Simulation summary

cubic Mg₂Ni₆B (Fm3̄m) by r²SCAN => Fermi-level DOS projected onto Ni 3d orbitals (per eV per Ni atom) 1.07, Fermi-level DOS projected onto B 2p orbitals (per eV per B atom) 0.11
tetragonal Rh₆PdPt₂ (P4₂/mnm) by r²SCAN => Fermi-level DOS projected onto Rh 4d orbitals (per eV per Rh atom) 1.79, Fermi-level DOS projected onto Pd 4d orbitals (per eV per Pd atom) 0.93, Fermi-level DOS projected onto Pt 5d orbitals (per eV per Pt atom) 1.10
monoclinic ZrTi₂Cu₂Zn₂ (C2/m) by r²SCAN => Fermi-level DOS projected onto Zr 4d orbitals (per eV per Zr atom) 0.96, Fermi-level DOS projected onto Ti 3d orbitals (per eV per Ti atom) 1.05, Fermi-level DOS projected onto Cu 3d orbitals (per eV per Cu atom) 0.12, Fermi-level DOS projected onto Zn 3d orbitals (per eV per Zn atom) 0.015
hexagonal La₈RhIn₃ (P6₃mc) by r²SCAN => Fermi-level DOS projected onto La 5d orbitals (per eV per La atom) 0.42, Fermi-level DOS projected onto La 4f orbitals (per eV per La atom) 0.058, Fermi-level DOS projected onto Rh 4d orbitals (per eV per Rh atom) 0.17, Fermi-level DOS projected onto In 5s orbitals (per eV per In atom) 0.011, Fermi-level DOS projected onto In 5p orbitals (per eV per In atom) 0.20